Task: estimate the PBEsol ΔSCF on r2SCAN+rVV10 geometries result for a surface Ir atom (bonded to 9 Ir, and to S of the adsorbate; 1.1 Å below the adsorbate-free surface's top heavy atom) beside reacted SOCl2 (split into ClOS (on Ir and O) and Cl (on Ir)) on Ir(111) surface with a 1/4 ML (2×2) oxygen overlayer in fcc hollow sites (surface coverage 0.98 nm⁻²) (remark: other products may be lower).
Answer: core-level Ir 4f7/2 binding energy (from the Fermi level, calibrated to one measured line) 60.64 eV and core-level Ir 4f7/2 binding-energy shift (relative to the substrate's own line) -0.16 eV